Computed values

## BaSrZrTiO₆ (Pmmm)
DFT-PBE results
remark: doubtful
orientationally averaged effective hole mass (harmonic average): 1.375 m_0

## WO3 (Pm-3m), neutral H interstitial, 32-atom cell, O-rich
revPBE results
remark: doubtful: it includes the strain energy of another functional's geometry
formation energy: 2.47 eV

## orthorhombic dinickel germanide
SevenNet-l3i5 (machine-learned potential) results
mean atomic volume: 11.8 Å^3/atom

## HfTaSi₄ (P2₁/m)
DFT-PBEsol results
average nearest-neighbor distance around Ta (CN = 10): 2.715 Å

## MgCdSe₂ (P6₃mc), (101̄0) slab, 7.5 Å film
DFT-PBE results
VBM depth below vacuum: 5.80 eV

## PtPdGeSi (P2₁/m), (010) slab, 3.6 Å film
DFT (r2SCAN) results
DOS near EF (about ±0.2 eV): 0.615 states/eV per atom

## C54-titanium disilicide
DFT (r2SCAN) results
remark: doubtful: it includes the strain energy of another functional's geometry
formation energy from the elements: -0.52 eV per atom
experiment: formation enthalpy = -42.9 kcal/mol (orthorhombic)

## Hg₄TeSe₃ (P4̄3m)
DFT-PBEsol results
remark: doubtful
GH: 11.34 GPa
Young's modulus (Voigt–Reuss–Hill average): 31.59 GPa
Poisson's ratio (Voigt–Reuss–Hill average): 0.393
longitudinal wave velocity of the polycrystalline aggregate: 2.835 km/s
polycrystalline transverse sound velocity: 1.192 km/s
Debye temperature (elastic): 128.7 K

## Zn₄S₂SeTe (Cm)
DFT (LDA) results
calculated electronic band gap: 0.71 eV

## Mg₁₇La₂ (P6₃/mmc), neutral Mg-on-La antisite (18-fold site), 38-atom cell
PW91 results
DOS near EF (about ±0.4 eV): 0.442 states/eV per atom

## Zr₂SiGe (P2₁/m)
DFT (LDA) results
remark: doubtful: it includes the strain energy of another functional's geometry
formation energy from the elements: -0.97 eV per atom

## hexagonal indium nitride, (112̄0) slab, 5.3 Å film
PW91 results
VBM depth below vacuum: 5.28 eV

## NaLiAl₂O₄ (C2/m)
DFT-PBEsol results
formation energy from the elements: -2.71 eV per atom

## In₃Cu₅O₄ (P2), (100) slab, 9.0 Å film
DFT (r2SCAN) results
work function φ: 3.74 eV

## LiGaAsI (R3m), (112̄0) slab, 8.3 Å film
DFT-PBE results
E_vac − E_CBM: 3.72 eV

## SrCaW₂O₈ (I4̄), Ta-on-W substitution (site 1 of 2), 1 in 4
revTPSS results
cell spin magnetic moment: 1 μB
maximum local spin moment: 0.165 μB

## MgHg₃Zn₄S₈ (R3m)
PET-OMAD-S (machine-learned potential) results
Debye temperature (elastic): 245.4 K

## face-centered cubic gold, (111) slab, 16.5 Å film
WC results
DOS near EF (about ±0.2 eV): 0.305 states/eV per atom

## Li₃Bi (lithium bismuthide) (P6₃/mmc), neutral vacancy on the Bi sublattice, 24-atom cell
DFT (r2SCAN) results
remark: doubtful: the moment doesn't fit the electron count, so bands are partly filled on this k-mesh
calculated largest energy gap near the Fermi level: 0.529 eV
calculated HOMO-LUMO energy gap ΔEHL: 0.000 eV
experiment: undoped Li3Bi (Fm-3m): band gap = 0.7 eV (thermal gap)

## Ge₇C (P3m1)
PET-OMat-S (machine-learned potential) results
incompressibility: 66 GPa

## Ga₄TeSeS₂, isolated sheet
WC results
ΔE_mix vs. isostructural 2D Ga₂SeS and 2D Ga₂TeS: 2.634 meV/atom

## InGaSb2 (P3m1), (11-20) surface, 4.4 Å film
DFT (LDA) results
VBM depth below vacuum: 5.13 eV

## MnFe₂Co (P3m1)
MEAM (force field) results
GH: 51.52 GPa
Young's modulus (Voigt–Reuss–Hill average): 140.8 GPa
C11: 247.9 GPa
C12: 146.5 GPa
C13: 126.7 GPa
C33: 286.0 GPa

## InGa₃Se₄ (Cm), isolated sheet, 2 layers
PBE+D3(BJ) results
cleavage energy: 0.30 J/m2